At the MS-B86bl level, the (010) surface plane of monoclinic ordered In0.2Al0.8As0.6Sb0.4 (Cm, monoclinic) (film thickness 8.4 Å) (remark: doubtful: it includes the strain energy of another functional's geometry) shows a surface energy of 0.55 J/m^2.
According to DFT (PBEsol), tetragonal Al5Ni2Pt2Ru (P4mm, tetragonal) (remark: without LO-TO splitting) has a highest phonon wavenumber at q = 0 (without LO–TO splitting) of 397 cm⁻¹.